DFT results

formula  space group  functional  result
SnCu$_{2}$S$_{2}$Te  Imm2  HSE06 hybrid DFT  energy of formation -0.35 eV/atom
MnNa$_{2}$F$_{6}$  P$\bar{3}$1m  DFT (PBEsol)  bulk modulus 45 GPa